{"formula": "B2AsP", "sg": "R3m, #160", "xc": "r²SCAN+rVV10", "net magnetic moment [μB/atom]": 0.00}
{"formula": "NaCuS2", "sg": "C2/m, #12", "xc": "DFT-r2SCAN", "net magnetic moment [μB/atom]": 0.00}
{"formula": "Mo3FeNi2C", "sg": "Fd-3m, #227", "xc": "DFT-r2SCAN", "net magnetic moment [μB/atom]": 0.51}
{"formula": "CuTa3O8", "sg": "C2/c", "xc": "r²SCANh", "net magnetic moment [μB/atom]": 0.00}